With r2SCAN+rVV10, we obtain for CdPbI4 (C2/m, No. 12) an E_form of -0.71 eV/atom.
Calculations on C4H2ClN3O2 (Pna2_1, No. 33) with r2SCAN+rVV10 yield an E_form of -0.04 eV/atom.
With r²SCAN, we obtain for WTa14 (P4_2/mnm, No. 136) an E_form of -0.02 eV/atom.
With r²SCAN, we obtain for LaSi2P6 (Cmc2_1, No. 36) an E_form of -0.57 eV/atom.
Calculations on ZnAuPdNb (P4mm, No. 99) with r²SCAN yield an E_form of -0.32 eV/atom.
With r²SCAN, we obtain for BaAlSn (P-6m2) an E_form of -0.56 eV/atom.
With r²SCAN, we obtain for Hg2Fr3F7 (I4/mmm, No. 139) an E_form of -2.28 eV/atom.
With r²SCAN, we obtain for Li3USn2S6 (C2/m) an E_form of -1.18 eV/atom.
With r²SCAN, we obtain for CsCl-type CdDy an E_form of -0.39 eV/atom.
Calculations on Pb3CaCl4F4 (P4mm, No. 99) with r²SCAN yield an E_form of -2.40 eV/atom.
With r²SCAN, we obtain for IrY3C4 (C2/m, No. 12) an E_form of -0.44 eV/atom.
Calculations on ScMg3Pt12 (P4/mmm) with r²SCAN yield an E_form of -0.75 eV/atom.